{"compound": "molybdenum", "space_group": "No. 229", "system": "randomly distributed substitutional Pt on Mo sites, 12.0 per 100 lattice sites", "method": "DFT (PBEsol)", "d_min(Pt–Pt) [Å]": 2.69, "minimum Pt–Mo nearest-neighbor distance [Å]": 2.56, "d_min(Mo–Mo) [Å]": 2.50}